Computed values

| Formula | System | Functional | Remark | Result |
|---|---|---|---|---|
| the aqueous cleavage of the Si-N bond of Si(NHSiH3)3-NH2 (a cluster model of silicon nitride) by water (helped by H2PO4⁻) | 3 further explicit waters, etchant at 1 mol/L, associative path | ωB97M-V/C-PCM//B3LYP-D4 | this method missed its lab check; ωB97M-V's Si-N barriers are far below those from measured etch rates | activation free energy at 25 °C (largest rise from the reactants or any earlier minimum, on or off the pathway) 54.6 kJ mol⁻¹; per-bond log10 TST rate (rate in s⁻¹) for 1 M etchant at T = 25 °C 3.2 |
| aqueous cleavage of the Si-O bond of Si(OH)2-O in the ring Si(OH)2O(Si(OH)2O)3 (a cluster model of SiO2) by acid hydrolysis with H3O⁺ | explicit solvation by 3 further H2O, 1 mol dm⁻³ etchant, associative mechanism as an alternative to the lowest route found | r2SCAN-D4/SMD//B3LYP-D4 | this method missed its lab check; probably too high, as the hydronium must stay beside the bond | Δ‡G at 25 °C (greatest increase from the reactants or any preceding local minimum) 76.7 kJ mol⁻¹ |
| Si–O bond cleavage in the hafnium silicate cluster model Si(OH)$_3$–OHf(OH)$_3$ by F⁻ in aqueous solution | explicit solvation by 3 further H2O, 1 mol dm⁻³ etchant, associative mechanism as an alternative to the lowest route found | ωB97M-V/SMD//B3LYP-D4 | this method missed its lab check; the metal has fewer neighbors than in many solids, so may react far more easily than its film; the metal may hold too few waters; forms with a further bridge, which can be much lower, were left out | Δ‡G at 25 °C (greatest increase from the reactants or any preceding local minimum) 63.5 kJ mol⁻¹ |
| the aqueous cleavage of the Sn-O bond of Sn(CH3)(OH)2-OSn(OH)2CH3 (a cluster model of a tin-oxo resist) by HO2⁻ (keeping its O-O bond) | 3 further explicit waters, etchant at 1 mol/L, a path on which the metal first binds the new group | ωB97M-V/SMD//B3LYP-D4 | this method missed its lab check; rough, as its top isn't a saddle; the metal has fewer neighbors than in many solids, so may react far more easily than its film; the metal may hold too few waters; ωB97M-V's barriers on metals are below measured ones; forms with a further bridge, which can be much lower, were left out | Δ‡G at 25 °C (greatest increase from the reactants or any preceding local minimum) 37.1 kJ mol⁻¹; per-bond log10 TST rate (rate in s⁻¹) for 1 M etchant at T = 25 °C 6.3 |
| aqueous Si–H oxidation of SiHF$_2$-H with H$_2$O$_2$ as the oxidant | with 3 extra water molecules treated explicitly, 1 mol L⁻¹ etchant, oxidation via a multistep mechanism | r2SCAN-D4/SMD//B3LYP-D4 | this method missed its lab check | Δ‡G at 25 °C (greatest increase from the reactants or any preceding local minimum) 35.6 kJ mol⁻¹; per-bond log10 TST rate (rate in s⁻¹) for 1 M etchant at T = 25 °C 6.6 |
| aqueous-phase Ge–H bond breaking by the OH⁻ ion in GeH(GeH$_3$)$_2$-H (a molecular model of germanium) | 1 M etchant, 2 more waters treated explicitly, associative channel | ωB97M-V/C-PCM//B3LYP-D4 | this method missed its lab check; rough, as its top isn't a saddle; ωB97M-V's barriers for Ge and SiGe are far above those from measured etch rates | Δ‡G at 25 °C (greatest increase from the reactants or any preceding local minimum) 111.9 kJ mol⁻¹; per-bond log10 TST rate (rate in s⁻¹) for 1 M etchant at T = 25 °C -6.8 |
| the aqueous cleavage of the Sn-O bond of Sn(OH)3-OSn(OH)3 (a cluster model of SnO2) by HF | 4 further explicit waters, etchant at 1 mol/L, a path on which the metal first binds the new group | ωB97M-V/C-PCM//B3LYP-D4 | this method missed its lab check; the metal has fewer neighbors than in many solids, so may react far more easily than its film; the metal may hold too few waters; ωB97M-V's barriers on metals are below measured ones; forms with a further bridge, which can be much lower, were left out | Δ‡G at 25 °C (greatest increase from the reactants or any preceding local minimum) 62.8 kJ mol⁻¹; per-bond log10 TST rate (rate in s⁻¹) for 1 M etchant at T = 25 °C 1.8 |
| aqueous cleavage of the Si-N bond of Si(NH2)2(OH)-NHSiH3 (a cluster model of silicon nitride) by acetic acid | explicit solvation by 3 further H2O, 1 mol dm⁻³ etchant, associative mechanism as an alternative to the lowest route found | PBE0-D3(BJ)/SMD//B3LYP-D4 | this method missed its lab check; ωB97M-V's Si-N barriers are far below those from measured etch rates | Δ‡G at 25 °C (greatest increase from the reactants or any preceding local minimum) 62.2 kJ mol⁻¹ |
| attack of OH⁻ on Si(OH)$_3$-CH$_2$SiH$_3$ (a cluster representing SiC or SiCO) with Si–C cleavage in water | 1 M etchant, 2 more waters treated explicitly, associative channel | LC-ωPBE-D3(BJ)/SMD//B3LYP-D4 | this method missed its lab check | Δ‡G at 25 °C (greatest increase from the reactants or any preceding local minimum) 109.7 kJ mol⁻¹; per-bond log10 TST rate (rate in s⁻¹) for 1 M etchant at T = 25 °C -6.4 |
| splitting of Ge(OH)$_3$-OSiH$_3$ (model cluster for the oxide of SiGe) at its Ge–O bond with HF$_2$⁻ as the etchant in aqueous medium | explicit solvation by 3 further H2O, 1 mol dm⁻³ etchant, associative mechanism as an alternative to the lowest route found | ωB97M-V/SMD//B3LYP-D4 | this method missed its lab check; the vibrations don't confirm a saddle | Δ‡G at 25 °C (greatest increase from the reactants or any preceding local minimum) 34.6 kJ mol⁻¹ |
| cleavage by aqueous HF of the Ge–N bond in a Ge(OH)$_3$-NHGe(OH)$_3$ cluster modeling the oxidized surface of germanium nitride | 1 M etchant, 3 more waters treated explicitly, associative channel | PBE0-D3(BJ)/SMD//B3LYP-D4 | this method missed its lab check | Δ‡G at 25 °C (greatest increase from the reactants or any preceding local minimum) 24.6 kJ mol⁻¹; per-bond log10 TST rate (rate in s⁻¹) for 1 M etchant at T = 25 °C 8.5 |
| cleavage of the Si–Si bond in the Si cluster model SiH$_2$(OH)-SiH$_3$ by HF in water | 1 M etchant, 3 more waters treated explicitly, associative channel | ωB97M-V/C-PCM//B3LYP-D4 | this method missed its lab check | Δ‡G at 25 °C (greatest increase from the reactants or any preceding local minimum) 92.2 kJ mol⁻¹; per-bond log10 TST rate (rate in s⁻¹) for 1 M etchant at T = 25 °C -3.4 |
| the aqueous cleavage of the B-O bond of B(OH)2-OSi(OH)3 (a cluster model of borosilicate glass) by water (helped by ethylenediamine) | 3 further explicit waters, etchant at 1 mol/L, associative path | ωB97M-V/SMD//B3LYP-D4 | this method missed its lab check | Δ‡G at 25 °C (greatest increase from the reactants or any preceding local minimum) 44.9 kJ mol⁻¹; per-bond log10 TST rate (rate in s⁻¹) for 1 M etchant at T = 25 °C 4.9 |
| aqueous cleavage of the Si-N bond of Si(NHSiH3)2F-NHSiH3 (a cluster model of silicon nitride) by water (helped by NH4⁺) | explicit solvation by 3 further H2O, 1 mol dm⁻³ etchant, associative mechanism as an alternative to the lowest route found | r2SCAN-D4/SMD//B3LYP-D4 | this method missed its lab check; ωB97M-V's Si-N barriers are far below those from measured etch rates | Δ‡G at 25 °C (greatest increase from the reactants or any preceding local minimum) 55.9 kJ mol⁻¹ |
| wet chemical oxidation of the Si-Si bond in silicon (cluster model SiH(SiH$_3$)$_2$-SiH$_3$) by aqueous ClO⁻ | 3 extra explicit H2O, [etchant] = 1 M, multistep oxidation, not the lowest path found | ωB97M-V/SMD//B3LYP-D4 | this method missed its lab check; the vibrations don't confirm a saddle | Δ‡G at 25 °C (greatest increase from the reactants or any preceding local minimum) 56.1 kJ mol⁻¹ |
| the aqueous oxidation of the Si-H bond of Si(GeH3)(SiH3)2-H (a cluster model of SiGe) by HO2⁻ | 3 further explicit waters, etchant at 1 mol/L, an alternative to the lowest path found, one-step oxidation | LC-ωPBE-D3(BJ)/SMD//B3LYP-D4 | this method missed its lab check | Δ‡G at 25 °C (greatest increase from the reactants or any preceding local minimum) 125.6 kJ mol⁻¹ |
| Si cluster model SiH(SiH$_3$)$_2$-SiH$_3$ undergoing Si-Si oxidation by aqueous peroxyacetic acid | +3 explicit H2O, 1 M etchant, 1-step oxidation | ωB97M-V/SMD//B3LYP-D4 | this method missed its lab check | Δ‡G at 25 °C (greatest increase from the reactants or any preceding local minimum) 108.2 kJ mol⁻¹; per-bond log10 TST rate (rate in s⁻¹) for 1 M etchant at T = 25 °C -6.2; dilute-limit log k at 25 °C (k = second-order Eyring rate constant per bond in M⁻¹ s⁻¹) -6.2 |
| the aqueous cleavage of the Ge-Ge bond of GeHF2-GeH3 (a cluster model of germanium) by HF2⁻ | 3 further explicit waters, etchant at 1 mol/L, associative path | ωB97M-V/C-PCM//B3LYP-D4 | this method missed its lab check; B3LYP-D4 and ωB97M-V disagree, so the saddle may be misplaced; ωB97M-V's barriers for Ge and SiGe are far above those from measured etch rates | Δ‡G at 25 °C (greatest increase from the reactants or any preceding local minimum) 128.3 kJ mol⁻¹; per-bond log10 TST rate (rate in s⁻¹) for 1 M etchant at T = 25 °C -9.7 |
| the aqueous cleavage of the Si-O bond of SiF3-OSiH3 (a cluster model of SiO2) by water (helped by ethylenediamine) | 3 further explicit waters, etchant at 1 mol/L, an alternative to the lowest path found, associative path | r2SCAN-D4/SMD//B3LYP-D4 | this method missed its lab check; rough, as a constrained structure stands in for a saddle | Δ‡G at 25 °C (greatest increase from the reactants or any preceding local minimum) 43.6 kJ mol⁻¹ |
| Si–O bond cleavage by HF in the low-k organosilicate cluster model Si(CH$_3$)$_3$-OH in aqueous solution | 3 more waters included explicitly, 1 mol dm⁻³ etchant, proceeds directly with no adduct | LC-ωPBE-D3(BJ)/SMD//B3LYP-D4 | this method missed its lab check | Δ‡G at 25 °C (greatest increase from the reactants or any preceding local minimum) 95.2 kJ mol⁻¹; per-bond log10 TST rate (rate in s⁻¹) for 1 M etchant at T = 25 °C -3.9 |
| the aqueous cleavage of the Si-O bond of Si(OSiH3)(OH)F-OSiH3 (a cluster model of SiO2) by HF | 3 further explicit waters, etchant at 1 mol/L, an alternative to the lowest path found, associative path | ωB97M-V/C-PCM//B3LYP-D4 | this method missed its lab check | Δ‡G at 25 °C (greatest increase from the reactants or any preceding local minimum) 51.8 kJ mol⁻¹ |
| aqueous reaction Si(OH)$_3$-N(SiH$_3$)$_2$ + F⁻ (Si–N cleavage, SiN_x cluster model) | 1 M etchant, 3 more waters treated explicitly, associative channel | LC-ωPBE-D3(BJ)/SMD//B3LYP-D4 | this method missed its lab check; ωB97M-V's Si-N barriers are far below those from measured etch rates | Δ‡G at 25 °C (greatest increase from the reactants or any preceding local minimum) 83.6 kJ mol⁻¹; per-bond log10 TST rate (rate in s⁻¹) for 1 M etchant at T = 25 °C -1.9 |
| H$_2$O$_2$-mediated Si–O bond scission in the SiO$_2$ model cluster Si(OH)$_2$F-OSiH$_3$ in water without cleavage of the etchant's O–O bond | 1 M etchant, 3 more waters treated explicitly, associative channel | LC-ωPBE-D3(BJ)/SMD//B3LYP-D4 | this method missed its lab check | Δ‡G at 25 °C (greatest increase from the reactants or any preceding local minimum) 83.5 kJ mol⁻¹; per-bond log10 TST rate (rate in s⁻¹) for 1 M etchant at T = 25 °C -1.8 |
| aqueous oxidation of the Si-H bond of Si(SiH3)(CH3)(OH)-H (a cluster model of silicon with carbon) by H2O2 | +3 explicit H2O, 1 M etchant, 1-step oxidation, alternative to the lowest route found | ωB97M-V/C-PCM//B3LYP-D4 | this method missed its lab check; probably too high, as this functional overestimates saddles with a long O-O bond | Δ‡G at 25 °C (greatest increase from the reactants or any preceding local minimum) 162.5 kJ mol⁻¹ |